Crystal & Space group & Method & C$_{11}$ [GPa] & C$_{12}$ [GPa] & C$_{13}$ [GPa] & C$_{33}$ [GPa] & C$_{44}$ [GPa] & C$_{66}$ [GPa] \\
\hline
MnPd9Zn2 & P4/mmm & r2SCAN & 197 & 151 & 153 & 198 & 71.0 & 69.0 \\